Relaxed structures from a DFT study of an adlayer of CH3CH(CH2)CH3 on Al-terminated Ni2Al3(10-11)

They can include metastable forms and reference structures, such as a clean host or a free molecule. Learned potentials proposed many of the starting structures, and made any amorphous part.

A slab (Al60C40H90Ni30), relaxed in rev-vdW-DF2 with the first 50 atoms held:
220
Lattice="11.7163 0 0 -5.5533 10.3166 0 0 0 27.5" pbc="T T F"
Al 5.361 1.13 6
Al 1.908 3.193 6
Al -1.546 5.256 6
Al 6.716 7.32 6
Al 3.262 9.383 6
Al 2.685 0.572 6.107
Al 8.154 1.882 6.054
Al -0.769 2.635 6.107
Al 4.7 3.946 6.054
Al 7.493 4.698 6.107
Al 1.246 6.009 6.054
Al 4.039 6.762 6.107
Al -2.208 8.072 6.054
Al 0.585 8.825 6.107
Al 6.055 10.136 6.054
Ni 9.837 0.777 7.418
Ni 6.383 2.841 7.418
Ni 2.929 4.904 7.418
Ni -0.524 6.967 7.418
Ni -3.978 9.031 7.418
Ni 7.162 0.221 7.528
Ni 3.708 2.284 7.528
Ni 0.254 4.348 7.528
Ni -3.2 6.411 7.528
Ni 5.063 8.474 7.528
Al 2.598 0.427 8.839
Al -0.856 2.49 8.839
Al 7.407 4.553 8.839
Al 3.953 6.617 8.839
Al 0.499 8.68 8.839
Al 5.391 1.179 8.892
Al 8.184 1.932 8.946
Al 1.937 3.243 8.892
Al 4.73 3.995 8.946
Al -1.517 5.306 8.892
Al 1.276 6.059 8.946
Al 6.746 7.369 8.892
Al -2.178 8.122 8.946
Al 3.292 9.433 8.892
Al 6.085 10.185 8.946
Ni 7.074 0.074 10.257
Ni 3.62 2.138 10.257
Ni 0.166 4.201 10.257
Ni -3.287 6.264 10.257
Ni 4.975 8.328 10.257
Ni 0.945 1.582 10.366
Ni 9.207 3.645 10.366
Ni 5.753 5.708 10.366
Ni 2.299 7.771 10.366
Ni -1.155 9.835 10.366
Al 4.664 3.884 11.549
Al 8.122 1.815 11.569
Al 1.203 5.948 11.563
Al -2.257 8.019 11.563
Al 6.013 10.077 11.57
Al 2.633 0.478 11.8
Al 5.401 1.206 11.8
Al -0.805 2.547 11.795
Al 1.942 3.254 11.805
Al 7.447 4.609 11.763
Al -1.499 5.336 11.794
Al 3.964 6.652 11.752
Al 6.742 7.389 11.808
Al 0.526 8.75 11.781
Al 3.301 9.451 11.835
Ni 9.867 0.839 13.147
Ni 6.418 2.905 13.105
Ni 2.942 4.927 13.135
Ni -0.486 7.025 13.118
Ni -3.99 9.071 13.149
Ni 9.118 3.48 13.183
Ni 5.654 5.519 13.186
Ni 2.156 7.64 13.212
Ni -1.262 9.636 13.222
Ni 0.836 1.35 13.261
Al 7.976 1.61 14.207
Al 4.477 3.546 14.153
Al 1.061 5.704 14.198
Al -2.416 7.707 14.173
Al 5.703 9.649 14.163
Al 3.893 6.6 14.528
Al 5.418 0.996 14.626
Al -1.577 5.211 14.628
Al -0.923 2.353 14.721
Al 1.845 3.07 14.679
Al 7.33 4.435 14.727
Al 6.771 7.212 14.729
Al 2.489 0.176 14.804
Al 0.372 8.464 14.835
Al 3.031 9.466 14.9
H 4.95 4.602 15.976
H 0.034 0.41 16.114
H 3.524 1.897 16.071
H 0.763 4.569 16.194
H 6.044 2.623 16.266
H 7.974 2.732 16.263
H 2.467 4.676 16.341
H 8.317 6.18 16.299
H -1.158 6.929 16.305
H 5.916 8.897 16.348
H 5.147 7.251 16.366
H -2.206 8.832 16.384
H 4.108 0.023 16.502
C 1.633 3.996 16.53
H 8.855 4.179 16.456
H 1.732 6.607 16.497
C 4.133 6.883 16.452
H -4.097 8.762 16.476
C 5.83 1.596 16.572
C 7.851 3.782 16.612
C -1.125 5.857 16.575
H 3.541 7.781 16.624
C 6.714 8.179 16.617
H 1.304 1.437 16.712
C -1.038 2.589 16.726
H -0.07 5.67 16.734
C -2.425 9.89 16.664
H 8.669 0.953 16.777
H 6.788 1.135 16.811
H -0.595 3.573 16.82
H 6.198 5.472 16.821
H 1.408 9.268 16.834
H 9.62 2.748 16.852
C 0.482 8.692 16.881
H 4.293 9.986 16.89
C 0.486 0.794 17.047
H 3.762 3.343 16.983
C 5.268 4.927 16.988
C 3.231 10.204 17.017
C 3.639 2.276 17.095
H -0.316 9.399 17.059
C -3.213 6.39 17.356
H -3.008 7.455 17.41
H 3.282 5.203 17.483
C 4.182 5.797 17.538
H 2.725 2.076 17.613
H 5.481 4.035 17.55
C 1.71 6.78 17.581
H -4.682 10.271 17.592
C 4.831 1.653 17.735
H 10.292 0.877 17.818
C -0.578 1.553 17.761
H -2.235 4.595 17.839
C -2.016 5.65 17.814
H 2.602 7.321 17.841
H 7.619 6.148 17.903
H 4.583 0.64 18.013
H 1.182 2.621 18.037
H 6.044 6.779 18.038
H -0.321 7.07 17.963
C 0.594 7.638 17.998
H 4.334 8.425 17.995
H 6.72 2.865 18.083
C 1.403 3.674 18.057
H 1.758 5.847 18.112
C 6.369 7.803 18.113
C 7.537 3.571 18.151
H -3.639 9.119 18.164
C -2.775 9.766 18.196
H 0.618 10.192 18.294
H 8.944 1.91 18.454
H -0.717 3.913 18.497
H -1.484 8.068 18.518
H 2.664 8.805 18.502
H 5.49 9.665 18.481
C 2.766 9.882 18.511
H 0.225 5.384 18.608
C 5.219 8.621 18.567
H 7.126 1.242 18.808
H 3.48 3.745 18.817
C 0.239 4.323 18.772
C 7.004 0.177 18.896
H 1.911 1.408 18.878
C 8.608 2.824 18.927
H 6.354 5.311 18.939
C -1.74 9.004 18.984
C 5.069 2.314 19.133
H 5.18 3.392 19.114
H 9.474 3.446 19.141
C 2.465 3.857 19.138
C 4.262 6.068 19.078
H -0.839 9.599 19.121
C 2.42 0.526 19.225
C 7.113 4.597 19.219
C -0.323 1.706 19.299
C -1.743 5.94 19.343
H -3.464 7.593 19.342
H 3.355 6.557 19.447
C 7.21 7.839 19.417
H 5.09 6.641 19.461
C 0.858 7.795 19.543
H 2.354 4.825 19.631
H 4.339 5.114 19.598
H 7.962 5.133 19.627
H -0.884 6.534 19.616
H 4.996 8.428 19.616
H -0.097 0.699 19.66
H 5.902 1.918 19.709
H 4.189 2.139 19.748
H 0.506 2.306 19.654
H 3.303 0.824 19.787
H 10.513 2.041 19.842
H -2.59 6.445 19.797
H 1.833 8.202 19.807
H 8.192 2.561 19.91
H 2.28 3.111 19.928
H 0.342 4.191 19.857
H -1.648 5.003 19.903
H 0.887 6.767 19.94
H -4.589 8.808 19.92
C 3.504 10.18 19.889
H 4.574 10.241 19.942
H 1.21 10.28 19.946
H 1.765 0.062 19.973
H -2.116 8.8 19.998
H 6.706 4.029 20.068
H 6.754 7.115 20.113
H 0.11 8.333 20.127
H 8.668 0.776 20.346
H 3.202 9.358 20.56

A slab (Al60C40H90Ni30), relaxed in rev-vdW-DF2 with the first 50 atoms held:
220
Lattice="11.7163 0 0 -5.5533 10.3166 0 0 0 27.5" pbc="T T F"
Al 5.361 1.13 6
Al 1.908 3.193 6
Al -1.546 5.256 6
Al 6.716 7.32 6
Al 3.262 9.383 6
Al 2.685 0.572 6.107
Al 8.154 1.882 6.054
Al -0.769 2.635 6.107
Al 4.7 3.946 6.054
Al 7.493 4.698 6.107
Al 1.246 6.009 6.054
Al 4.039 6.762 6.107
Al -2.208 8.072 6.054
Al 0.585 8.825 6.107
Al 6.055 10.136 6.054
Ni 9.837 0.777 7.418
Ni 6.383 2.841 7.418
Ni 2.929 4.904 7.418
Ni -0.524 6.967 7.418
Ni -3.978 9.031 7.418
Ni 7.162 0.221 7.528
Ni 3.708 2.284 7.528
Ni 0.254 4.348 7.528
Ni -3.2 6.411 7.528
Ni 5.063 8.474 7.528
Al 2.598 0.427 8.839
Al -0.856 2.49 8.839
Al 7.407 4.553 8.839
Al 3.953 6.617 8.839
Al 0.499 8.68 8.839
Al 5.391 1.179 8.892
Al 8.184 1.932 8.946
Al 1.937 3.243 8.892
Al 4.73 3.995 8.946
Al -1.517 5.306 8.892
Al 1.276 6.059 8.946
Al 6.746 7.369 8.892
Al -2.178 8.122 8.946
Al 3.292 9.433 8.892
Al 6.085 10.185 8.946
Ni 7.074 0.074 10.257
Ni 3.62 2.138 10.257
Ni 0.166 4.201 10.257
Ni -3.287 6.264 10.257
Ni 4.975 8.328 10.257
Ni 0.945 1.582 10.366
Ni 9.207 3.645 10.366
Ni 5.753 5.708 10.366
Ni 2.299 7.771 10.366
Ni -1.155 9.835 10.366
Al 4.662 3.882 11.545
Al 8.124 1.81 11.566
Al 1.201 5.949 11.568
Al -2.256 8.02 11.571
Al 6.019 10.073 11.574
Al 3.961 6.646 11.745
Al 2.635 0.477 11.804
Al 5.397 1.197 11.798
Al -0.803 2.537 11.78
Al 1.941 3.254 11.805
Al 7.451 4.606 11.757
Al -1.496 5.336 11.803
Al 6.745 7.388 11.816
Al 0.522 8.75 11.786
Al 3.302 9.448 11.839
Ni 9.873 0.843 13.144
Ni 6.417 2.889 13.077
Ni 2.94 4.925 13.134
Ni -0.486 7.028 13.132
Ni 9.133 3.476 13.172
Ni 5.668 5.51 13.182
Ni 2.149 7.641 13.217
Ni -3.989 9.074 13.167
Ni -1.266 9.641 13.244
Ni 0.847 1.352 13.264
Al 7.98 1.603 14.208
Al 4.496 3.562 14.152
Al 1.06 5.701 14.212
Al -2.425 7.704 14.183
Al 5.694 9.643 14.165
Al 3.911 6.609 14.5
Al 5.412 1.023 14.637
Al -0.884 2.392 14.682
Al 1.908 3.057 14.685
Al 7.349 4.338 14.7
Al -1.583 5.229 14.668
Al 6.757 7.202 14.747
Al 2.485 0.175 14.838
Al 0.355 8.486 14.856
Al 3.024 9.451 14.899
H 4.912 4.584 15.949
H -0.034 0.406 16.105
H 3.563 1.972 16.08
H 0.536 4.218 16.176
H 6.197 2.657 16.263
H 2.155 4.828 16.306
H -0.959 6.903 16.297
H 8.877 3.938 16.417
H -3.109 6.761 16.358
C 4.082 6.883 16.43
H 5.085 7.288 16.4
H 5.92 8.901 16.37
C 1.537 3.948 16.523
H 1.666 6.661 16.517
H -4.091 8.747 16.523
H -2.187 8.912 16.451
H 4.086 0.118 16.55
C 5.879 1.654 16.567
H 9.438 2.403 16.614
C 7.837 4.154 16.65
C -1.039 5.848 16.609
H 3.445 7.753 16.579
H 1.225 1.45 16.701
C -1.194 2.541 16.674
H 7.82 5.242 16.67
C 6.707 8.181 16.657
C -2.432 9.961 16.726
H 8.591 0.913 16.771
H 6.801 1.125 16.812
H -0.016 5.543 16.776
H 6.098 5.554 16.776
H -1.061 3.597 16.894
C 0.451 8.742 16.912
H 1.378 9.314 16.854
H 4.262 9.981 16.884
C 0.41 0.803 17.038
H 3.704 3.402 17.031
C 5.219 4.939 16.954
C 3.2 10.177 17.032
C 3.655 2.326 17.116
H -0.351 9.446 17.087
H 3.213 5.176 17.422
H 5.481 4.072 17.53
C 4.109 5.779 17.498
C -2.996 6.75 17.45
H 2.747 2.058 17.619
C 1.665 6.82 17.603
H -4.751 10.283 17.589
C -0.671 1.554 17.742
C 4.878 1.734 17.737
H -2.712 7.751 17.728
H 10.223 0.85 17.817
H -2.378 4.8 17.843
C -1.952 5.789 17.854
H 7.78 6.499 17.898
H 2.567 7.347 17.857
H 4.301 8.379 17.927
H 4.646 0.717 18.017
H 1.117 2.61 18.034
H 6.706 2.969 18.007
H -0.36 7.14 18.015
C 0.565 7.693 18.036
C 1.355 3.658 18.06
C 7.518 3.672 18.112
H 1.712 5.878 18.12
H 6.074 6.773 18.087
C 6.343 7.817 18.154
H -3.619 9.175 18.245
C -2.781 9.862 18.266
H 0.604 10.191 18.344
H 8.874 1.966 18.37
H -0.764 3.983 18.439
H 5.396 9.644 18.483
C 2.757 9.885 18.541
C 5.145 8.594 18.551
H 2.656 8.81 18.556
H 0.249 5.391 18.67
H -1.337 8.286 18.732
H 7.132 1.261 18.762
H 1.702 1.41 18.815
C 8.589 2.895 18.843
C 0.201 4.323 18.769
C 7.002 0.205 18.915
H 3.425 3.68 18.867
H 6.344 5.383 18.913
H 9.482 3.49 19.014
C 4.201 6.038 19.039
C 5.134 2.392 19.136
H 5.134 3.477 19.128
C -1.732 9.197 19.146
C 2.329 0.645 19.222
C 2.406 3.825 19.156
C 7.121 4.689 19.191
C -0.427 1.721 19.277
C -1.694 5.997 19.399
H 3.297 6.516 19.428
H 5.029 6.616 19.41
H -0.904 9.874 19.366
H 7.975 5.255 19.547
H -3.536 7.689 19.51
C 7.129 7.926 19.5
H -0.187 0.717 19.637
H 0.388 2.332 19.639
H 2.307 4.8 19.639
H 4.296 5.083 19.553
C 0.854 7.849 19.58
H 4.868 8.389 19.583
H 3.179 1.112 19.708
H 6.04 2.088 19.65
H -0.821 6.544 19.72
H 10.402 2.041 19.817
H 4.326 2.113 19.814
H 8.202 2.653 19.844
H 0.259 4.132 19.847
H -2.535 6.541 19.829
H 1.828 8.258 19.839
H 2.182 3.092 19.947
H -1.671 5.043 19.935
C 3.488 10.21 19.919
H 6.774 0.052 19.977
H 1.765 0.171 20.037
H 0.897 6.82 19.974
H -4.713 8.917 19.952
H 4.557 10.172 20.015
H 6.754 4.141 20.071
H -2.181 8.959 20.122
H 6.639 7.224 20.197
H 0.11 8.383 20.172
H 8.718 0.86 20.312
H 3.091 9.456 20.621
